initially bare Cu(111), then modified (added H: 27.3 per nm²), recoil ejection of Cu from the surface, kick along the outward normal to the Cu atom, which has 9 Cu-Cu and 4 Cu-H bonds to the surface and lies 0.98 Å below the highest atom, 0.66 nm² cell at 0 K by r2SCAN molecular dynamics (remark: not checked against measurements) → estimated final outward KE of escaped CuH₂ following a recoil of 7.042 eV 1.71 eV